Calculated properties

| crystal | symmetry | case | functional | result |
|---|---|---|---|---|
| HfNi4Si2 | P42/mnm, #136 | - | r2SCAN | lattice constant a 6.889 Å; cell parameter along the c axis 3.637 Å |
| Ge5SiC | Imm2 | - | r2SCAN | lattice constant a 3.742 Å; cell parameter along the b axis 3.750 Å; cell parameter along the c axis 37.45 Å |
| ScOF | Fddd | Mg substituting for Sc, 1 in 8 | r2SCAN | lattice constant a 6.955 Å; cell parameter along the b axis 7.921 Å; cell parameter along the c axis 10.04 Å; mean dopant–neighbour distance over the 6 closest atoms 2.079 Å; ΔV/V (per-atom volumes) -0.637 % |
| Zr2TiS3Se3 | - | isolated sheet | r2SCAN | lattice constant a 3.674 Å; cell parameter along the b axis 19.07 Å; thickness between the outermost atoms 3.226 Å |
| Fe3Ni5 | R3m, #160 | - | PBEsol | lattice constant a 2.464 Å; cell parameter along the c axis 48.74 Å |
| MgZnO2 | P3m1 | In substituting for Zn, 1 in 9 | r2SCAN | lattice constant a 3.285 Å; cell parameter along the c axis 5.191 Å; mean dopant–neighbour distance over the 4 closest atoms 2.106 Å; ΔV/V (per-atom volumes) 2.566 % |
| Li4CaSb2 | R-3m, #166 | substitutional Mn impurity at the Li site (Mn_Li) (11-fold site), substituted fraction x = 1/28 | r2SCAN | lattice constant a 4.649 Å; cell parameter along the c axis 24.41 Å; mean dopant–neighbour distance over the 11 closest atoms 3.003 Å; ΔV/V (per-atom volumes) -0.537 % |
| 1T-TiS2 | - | substitutional Zr impurity at the Ti site (Zr_Ti), substituted fraction x = 1/9 | r²SCAN+rVV10 | lattice constant a 3.443 Å; cell parameter along the c axis 5.759 Å; mean dopant–neighbour distance over the 6 closest atoms 2.529 Å; ΔV/V (per-atom volumes) 2.227 % |